Computed values

r2SCAN+rVV10 predicts that AsInSe (space group C2/m) has an energy per unit area required to peel a layer from the bulk of 16.8 meV Å⁻². rev-vdW-DF2 predicts that Cd2MgTe4Zn (space group I-4) has a D_calc of 5.13 g/cc and a signed distance to the hull of all other phases (positive above) of 7 meV atom⁻¹. r2SCAN+rVV10 predicts that Sc5Ge2Te2 (space group Cmce) has a D_calc of 5.32 g/cc, a signed distance to the hull of all other phases (positive above) of 25 meV atom⁻¹, a cohesive energy (E_coh) of 4.92 eV/atom and a DOS at EF of 0.70 per eV per atom. r²SCAN predicts that BBeFe4Si2 (space group I4/mcm) has a D_calc of 6.18 g/cc, a signed distance to the hull of all other phases (positive above) of 130 meV atom⁻¹, a cohesive energy (E_coh) of 4.89 eV/atom and a DOS at EF of 0.30 per eV per atom. r2SCAN+rVV10 predicts that NbTe4 (space group P4/mcc) has a calculated VBM–CBM gap of 0.00 eV. Measurements on it find a band gap of 0 eV (metallic, no gap). GW (G0W0 from r2SCAN) gives Ga8P7Sb (space group F-43m) (start: r²SCAN) a calculated VBM–CBM gap of 1.70 eV. LDA gives Al8PdSc2 (space group P4/mmm) a mean atomic volume of 16.5 Å^3/atom. GGA-PBEsol predicts that Al3Fe2 (space group I4/mmm) has a D_calc of 5.29 g/cc, a signed distance to the hull of all other phases (positive above) of 5 meV atom⁻¹ and a DOS at EF of 0.84 per eV per atom. r²SCAN gives MoNb2Ti (space group Fm-3m) a shear modulus G of 40 GPa and an E-modulus of 111 GPa. r2SCAN, against HSE06's band edges gives Y on Zr's site in ZrSiO4 (space group I41/amd) an acceptor ionization energy ΔEA from the valence band edge of 0.81 eV and a deepest defect transition level, from the nearer of the VBM and CBM of 0.81 eV. an optimally tuned hybrid (PBE-based) predicts that CuInMgTe3 (space group C222_1) has a tuned short-range Hartree–Fock exchange fraction of 34.3 % and a Wannier spread Ω of the orbital used for tuning of 7.37 Å². HSE gives Lu16O64TaV15 (space group I-4m2) a calculated VBM–CBM gap of 4.53 eV.